Computed values

AlBaSiN3 (space group P2_1) by HSE06 -> average of the 5 shortest interatomic distances from the Ba site 2.806 angstrom